F-adsorbed Ag(100) (θ = 18.1 F/nm², initially adsorbate-free surface), reaction HF(g) → F(surface) + 1/2 H2(g), 1.33 nm² cell | RPBE//r2SCAN+rVV10 (remark: r2SCAN+rVV10 missed its lab check; a rebuilt layer, which a real surface needn't reach) | mean reaction energy (from zero up to this coverage): 0.66 eV
diffusion of the interstitial N along the coincidence interface of tetragonal MoSi2(110) with N-terminated wurtzite AlN(000-1), matched at 4:9 surface cells, rotated by 0.1°, AlN strained by -2.8% and -3.1% | PBEsol (remark: the same calculation in r2SCAN missed its lab check; an idealized interface) | segregation energy from the same defect in bulk MoSi2 (negative if bound): -3.50 eV
amorphous Ga-Zn oxide (Ga:Zn = 5:1), O atom (neighbours Ga at 1.83 Å (which has 4 O), Ga at 1.93 Å (5 O), Ga at 1.94 Å (5 O)), defect-free, quenched sample 8 | HSE06 ΔSCF on r2SCAN geometries (remark: not checked against measurements; a learned potential made the glass) | core-level O 1s binding-energy shift (relative to its element's mean in the defect-free film): -0.32 eV
La on Hf's site in a stack of monoclinic HfO2(010) between Mo(110) electrodes, 5.4 Å from the electrode's outer plane at interface 1, in the monoclinic HfO2, at a site bonded to 7 O, 9.4×10¹³ per cm² | LAK (remark: one site in one model) | charge state at the electrode's Fermi level: -1 e | number of Bader electrons that the electrode gains from the defect: -0.29 | Bader charge of the La atom: 2.16 e
the aqueous reaction NH2OH + H16Si10 (SMILES [SiH2]1[SiH]2[SiH2][SiH]3[SiH2][SiH]1[SiH2][SiH]([SiH2]2)[SiH2]3) → H19NOSi10 (SMILES NO[SiH]1[SiH2][SiH]2[SiH2][SiH]([SiH3])[SiH2][SiH]([SiH2]1)[SiH2]2), undissociated molecules at 1 mol/L in pure water, no explicit solvent | DLPNO-CCSD(T)/CBS//B3LYP-D4 plus ωB97M-V/SMD solvation (remark: checked against only a few measurements) | Gibbs energy of reaction at 25 °C: -4.9 kJ/mol
a bilayer of PtSSe (Se-Pt-S from the bottom) on ZrS2 in AbC AbC stacking, sites lettered from the bottom, anions in capitals, strained to a common lattice | HSE06 on r2SCAN+rVV10 geometries (remark: not checked against measurements) | valence band maximum relative to the vacuum above (at 0.41 of the way from Γ to K): -6.956 eV | share of the valence band maximum on layer 1 from the bottom: 4 % | share of the valence band maximum on layer 2 from the bottom: 96 % | conduction band minimum relative to the vacuum above (at M): -5.941 eV | share of the conduction band minimum on layer 1 from the bottom: 99 % | share of the conduction band minimum on layer 2 from the bottom: 1 %
amorphous In-Ga-Zn oxide (In:Ga:Zn = 3:1:1), O atom (bonded to 3 In; to 4 In without the defect; 3.63 Å from the defect) at interstitial H (charge -1; as a hydroxyl; nearest metals Ga at 2.6 Å, Ga at 2.7 Å, In at 2.7 Å, In at 2.8 Å and In at 3.2 Å) | r2SCAN (remark: such values missed their lab check; a learned potential made the glass; metals trap two of the electrons, and in HSE06 such forms are almost never as stable as charge +1) | quadrupole coupling C_Q of ¹⁷O: 3.54 MHz | field-gradient asymmetry η: 0.33
cubic AlSc in Pm-3m, K diffusing by the vacancy mechanism, on Al's site, paired with a vacancy of Al | optB86b-vdW on r2SCAN geometries (remark: not checked against measurements; the whole cell distorts, so it may depend on the cell's size; activation energies built on it missed their lab check) | migration barrier (in all three dimensions): 2.57 eV | top of the highest hop in which the guest moves (above the lowest guest-vacancy pair): 2.57 eV
KNbO3 perovskite, (110) film at 0% biaxial strain, space group R3m, pseudocubic axes a ≤ b | LDA (remark: the same calculation in PBEsol on the r2SCAN+rVV10 structure missed its lab check; one mode may be slightly unstable) | optical permittivity along a: 5.78 | optical permittivity along b: 5.78 | optical permittivity along c: 5.78
a single N adatom on Au(100) | PBEsol (remark: the same calculation in r2SCAN+rVV10 missed its lab check on barriers) | hopping diffusion barrier in the easiest direction: 0.307 eV
Mo(PF3)6(g) + 4 Si2Cl6(g) → MoSi2(s) + 6 SiCl4(g) + 6 PF3(g) | optB88-vdW//rev-vdW-DF2 (remark: this method missed its lab check, putting depositions too far uphill) | electronic reaction energy: 1.88 eV | reaction free energy with each gas at 1 bar (200 °C): -3.59 eV | reaction free energy with each gas at 1 bar (300 °C): -4.61 eV | reaction free energy with each gas at 1 bar (400 °C): -5.60 eV
H-covered Ge(001)-2×1, reaction SnCl2(g) + H* → SnHCl2* (insertion in a surface bond) at a surface Sn atom next to Ge, 2.56 nm² cell | r2SCAN+rVV10 | zero-point correction to the activation barrier (from the adsorbed state): -0.03 eV | zero-point correction to the transition-state energy (relative to the separated reactants): -0.01 eV | zero-point correction to the adsorption energy before reaction: 0.02 eV | zero-point correction to the reaction energy (from the separated reactants to the product): 0.03 eV
ZrSiO4 in I41/amd, Ba on Si's site | HSE06 (remark: the host's gap may be too narrow) | transition level above valence band (+3/+1): 1.03 eV | transition level below conduction band (+3/+1): 5.43 eV | transition level above valence band (+1/0): 1.46 eV | transition level below conduction band (+1/0): 5.00 eV | transition level above valence band (0/-2): 2.97 eV | transition level below conduction band (0/-2): 3.48 eV
cubic BN, B(i), net spin 0 μB at charge +3 and 1 μB at charge +2 | HSE06 (remark: one charge is never the lowest (negative U); one vibration describes it poorly; from an extrapolated curve; such barriers missed their lab check, and real ones can be far lower) | classical capture barrier from the configuration-coordinate curves (electron capture at charge +3): 0.01 eV | Marcus capture barrier (electron capture at charge +3): 0.02 eV | Marcus capture barrier (hole capture at charge +2): 0.04 eV
gas-phase formation of Ta(NH2NH)(CH3)2Cl2 and CH4 from Ta(CH3)3Cl2 and N2H4 by protonolysis | ωB97M-V//ωB97X-D3(BJ) | Eckart tunneling factor at the highest transition state (100 °C): 3.6 | Eckart tunneling factor at the highest transition state (200 °C): 2.2 | Eckart tunneling factor at the highest transition state (300 °C): 1.7 | Eckart tunneling factor at the highest transition state (400 °C): 1.5
amorphous In-Ga-Zn oxide (In:Ga:Zn = 2:1:2), nearest metal to an H on metal at interstitial H (charge -1) | LAK ΔSCF on r2SCAN geometries (remark: not checked against measurements; a learned potential made the glass; without the cell's charged background, about 0.2 eV higher per unit of positive charge; some sites include a lasting rearrangement of the glass; most sites probably have a lower form) | core-level Zn 2p binding-energy shift (relative to its element's mean in the defect-free film, mean over the 12 sites where it's bonded to 3 O and 1 H): -0.07 eV | core-level Zn 2p binding-energy shift (relative to its element's mean in the defect-free film, mean over the 4 sites where it's bonded to 4 O and 1 H): -0.25 eV